Calculated properties

* rhombohedral Nb3 Se6 W1 (#146): PBEsol (remark: doubtful: it relaxed to a cell whose proportions differ from the given one's by over 8%) enthalpy of formation -0.58 eV/atom
* IrO2 (P42/mnm): vdW-DF (remark: doubtful: it includes the strain energy of another functional's geometry) enthalpy of formation -0.95 eV/atom [measured: formation enthalpy = -250 kJ/mol]
* BeCd3SeTe3 (Cm): r2SCAN+D4 (remark: doubtful: it includes the strain energy of another functional's geometry) enthalpy of formation -0.52 eV/atom
* orthorhombic Bi1 Cu1 Sn1 (#70): PET-OMat-S (machine-learned potential) enthalpy of formation 0.13 eV/atom
* monoclinic Pd1 Ta1 Te4 (#8): r2SCAN+rVV10 enthalpy of formation -0.33 eV/atom
* orthorhombic Ag1 Na1 Se1 (#67): PBEsol enthalpy of formation -0.51 eV/atom
* ZrMoS2Te2 (P3m1): rev-vdW-DF2 enthalpy of formation -0.82 eV/atom
* tetragonal Cd2 Cs1 Na1 P2 (#99): MACE-MPA-0 (machine-learned potential) enthalpy of formation -0.29 eV/atom
* hexagonal As1 C2 Hf4 In1 (#187): rSCAN (remark: doubtful: it includes the strain energy of another functional's geometry) enthalpy of formation -1.01 eV/atom
* 1T-silicon ditelluride (#164): BEEF-vdW enthalpy of formation 0.09 eV/atom
* cubic MoC (molybdenum monocarbide) (#216): RPA@r2SCAN enthalpy of formation 0.53 eV/atom [measured: MoC (phase not stated): formation enthalpy = -28.5 kJ/mol (298.15 K)]
* hexagonal Co1 Sb1 Sr1 (#194): HSE06 (remark: doubtful: the run may have ended in a false, metastable or unconverged electronic or spin state) enthalpy of formation -0.13 eV/atom
* Ta2PtAl3 (R-3m): r2SCAN enthalpy of formation -0.68 eV/atom
* PtAg3Cu4 (Pmm2): PBEsol enthalpy of formation 0.03 eV/atom
* Sr2Y2O2S3 (C2/m): r2SCAN enthalpy of formation -2.89 eV/atom
* monoclinic Co1 Ge2 Zr2 (#12): MACE-MPA-0 (machine-learned potential) enthalpy of formation -0.75 eV/atom
* AlNbRu4Co2 (Pmm2): RPA@r2SCAN enthalpy of formation -0.09 eV/atom
* Nb2VSnSe8 (P3m1): PET-OMat-S (machine-learned potential) (remark: doubtful: it includes the strain energy of another functional's geometry) enthalpy of formation -0.60 eV/atom
* tetragonal Fe2 Pt5 Zn1 (#139): MACE-MPA-0 (machine-learned potential) enthalpy of formation -0.30 eV/atom
* cubic Gd3 S1 Sn1 (#221): PBEsol enthalpy of formation -1.03 eV/atom
* tetragonal Co1 Ge1 Sm1 (#129): N12 (remark: doubtful: it includes the strain energy of another functional's geometry) enthalpy of formation -0.60 eV/atom
* hexagonal Ca1 Sn1 Zn1 (#194): r2SCAN enthalpy of formation -0.57 eV/atom
* hexagonal O2 Sc3 Sn1 (#194): r2SCAN enthalpy of formation -2.27 eV/atom
* Ba2Ag2ZrSe4S (Cm): PBEsol enthalpy of formation -1.29 eV/atom